| compound | symmetry | method | lowest optical phonon frequency at Γ (imaginary shown as negative) [cm-1] |
|---|---|---|---|
| MoTiN | P4/nmm | optB88-vdW | 127.3 |